Compound	Space group	Case	Functional	Remark	Result
isolated neutral Li–K atom pair	-	lowest state found, impact parameter b = 0, vs. Ecm	scalar-relativistic ωB97M-V	not checked against measurements	distance of closest approach (at 1 eV) 1.990 Å; distance of closest approach (at 3 eV) 1.625 Å; distance of closest approach (at 10 eV) 1.257 Å; distance of closest approach (at 30 eV) 0.964 Å; distance of closest approach (at 100 eV) 0.639 Å; distance of closest approach (at 300 eV) 0.4177 Å
isolated neutral I–Cs atom pair	-	lowest state found, impact parameter b = 0, vs. Ecm	scalar-relativistic PBE0	not checked against measurements	distance of closest approach (at 1 eV) 2.363 Å; distance of closest approach (at 3 eV) 2.258 Å; distance of closest approach (at 10 eV) 2.032 Å; distance of closest approach (at 30 eV) 1.726 Å; distance of closest approach (at 100 eV) 1.352 Å; distance of closest approach (at 300 eV) 1.039 Å
monoclinic (P21/c) HfO2 with Y on 6.25% of the cation sites and compensating vacancies on 1.56% of the O sites	-	clamped to the polar phase's (001) plane at +3% biaxial strain, in its own lowest orientation, one quasi-random Hf30Y2O63 cell	DFT (PBEsol)	not checked against measurements	shortest edge of the pseudocubic cell 5.095 Å; middle edge of the pseudocubic cell 5.184 Å; longest edge of the pseudocubic cell 5.398 Å
β-Si3N4(0001) substrate with reactive-site densities of 6.0 NH2/nm² and 6.0 NH/nm²	-	reaction N-H* + N-Hf(NEtMe)3* → (N)2Hf(NEtMe)2* + HNEtMe (later ligand exchange; following N-H* + Hf(NEtMe)4 → N-Hf(NEtMe)3* + HNEtMe; the grafted Hf is bonded to one NH and one NH2 of the surface), in-plane supercell area 1.50 nm²	r²SCAN+rVV10	not checked against measurements	reaction energy (to the separated products) 0.44 eV; reaction energy (to the separated products, at the best site found) 0.34 eV; reaction energy (to the adsorbed products, before desorption) -0.02 eV; desorption energy of the gaseous product 0.46 eV
slab model of the orthorhombic Pca21 ZrO2 (010) surface (free-standing, 6 cation layers)	-	polar axis along c, 2 H2O adsorbed on each surface per 27 Å² cell	one-shot HSE06 on r²SCAN+rVV10 orbitals and geometries	not checked against measurements; sensitive to the arrangement of H	change in ionisation energy from the bare film (from the bulk band edge, mean of both faces) -0.45 eV
a-Ta2O5 with a surface OH coverage of 4.7 per nm²	-	full inhibitor layer of butanethiol (bound by BuSH + OH* → C4H9S* + H2O), 1.27 nm² surface unit cell, packing density 3.1 molecules/nm²	ωB97M-V//r²SCAN+rVV10	r2SCAN+rVV10 missed its lab check on layers' densities and losses; one patch of a glass that a learned potential made; the full layer is unfavourable at 200 °C and 100 Pa; the slab has a lower form	mean reaction energy per molecule -0.03 eV; reaction energy of putting back the most weakly held molecule -0.13 eV
SiGe (F-43m) with Ga on 3.12% of the Ge sites (7.3×10²⁰ cm⁻³)	-	ordered alloy, periodic array of neutral dopants, at the undoped r2SCAN lattice, no spin-orbit coupling	HSE06 on r²SCAN geometries	not checked against measurements	Fermi level below the valence band edge (undoped host with as many holes in rigid bands) 0.291 eV; density of states at the Fermi level (undoped host with as many holes in rigid bands) 4e+21 per eV per cm³
the aqueous cleavage of the Si-O bond of Si(OH)2F-OSiH3 (a cluster model of SiO2) by HF with H3PO4	-	3 further explicit waters, etchant at 1 mol/L, its parts already together, associative path	ωB97M-V/SMD//B3LYP-D4	this method missed its lab check	electronic energy of the product complex relative to the separated reactants -47.9 kJ/mol
α-TeO2	P41212	Al on Te's site	r²SCAN with HSE06 band edges	the host's gap may be too narrow; the carriers probably lie mostly on the host's atoms	transition level above valence band (-1/-3) 3.12 eV; transition level below conduction band (-1/-3) 1.05 eV
clean Si(100)-p(2×2) with buckled dimers	-	Si atom (in H8NSi3; bonded to 3 H and N; Si-N 1.75 Å) of reacted trisilylamine (split into H8NSi3 (on Si) and H (on Si)), adsorbed at a surface density of 0.85 × 10¹⁴ per cm²	r²SCAN+rVV10	other products may be lower	bond length Si-H 1.48 Å; height above the adsorbate-free surface's top heavy atom 3.7 Å
α-cristobalite SiO2(101) surface with 4.9 single silanol groups per nm²	-	C atom (in C5H9N2, which has no bond to the surface; bonded to 3 H and N; one of 2 alike) of reacted 1,3-dimethylimidazol-2-ylidene (turned into C5H9N2 (with H from the slab, with no bond to the surface)), adsorbed at a surface density of 0.61 × 10¹⁴ per cm²	r²SCAN on r²SCAN+rVV10 geometries	other products may be lower	Bader charge of C (ground state) 0.33 e; Bader charge of C (with the core hole, counting its charge) -0.77 e; adsorbate's gain of Bader electrons with the core hole (which overstates the charge transfer) 0.08; range of the initial-state C 1s shifts over the like atoms (highest less lowest) 0.27 eV
amorphous indium zinc oxide with an atomic In:Zn ratio of 1:3	-	O atom (bonded to 4 Zn; 1.93 Å from the defect) at interstitial H (charge +1; as a hydroxyl; nearest metals Zn at 2.5 Å, Zn at 2.5 Å, Zn at 2.6 Å, Zn at 2.6 Å and Zn at 2.6 Å)	HSE06 on r²SCAN geometries	such values missed their lab check; a learned potential made the glass; includes a lasting rearrangement of the glass	quadrupole coupling C_Q of ¹⁷O 2.93 MHz
wurtzite Al0.75Sc0.25N with Si on 6.25% of the cation sites and compensating vacancies on 2.08% of the cation sites	-	(0001) film at 0% biaxial strain, one quasi-random Al32Sc12Si3N48 cell	r²SCAN+rVV10	-	density 3.349 g/cm³; effective polar phonon frequency (perpendicular to c) 617 cm-1; effective polar phonon frequency (along c) 511 cm-1
O2 adsorbed on ethylbenzene-precovered Ru(0001) (1.3 PhEt/nm²)	-	1.59 nm² cell, PhEt: ethylbenzene	optB88-vdW//rev-vdW-DF2	the same calculation in rev-vdW-DF2 missed its lab check on clean surfaces; an adsorbed state may be short-lived	adsorption energy (negative if bound) -2.30 eV
InN	-	Mg_In, in the q = -1 charge state	PBEsol (partly with r²SCAN force constants) + T-matrix	not checked against measurements; the defect's scattering is probably a little low; a weak resonance can come from the cell's size; the host's gap nearly or wholly closes in this functional	resonant phonon-scattering frequency 4.8 THz
gas-phase ion-pair dissociation e⁻ + SiFClBr2 → SiFClBr⁺ + Br⁻ + e⁻	-	-	PBE0-D3(BJ)//ωB97X-D3(BJ)	not checked against measurements	thermochemical threshold energy at 0 K 8.76 eV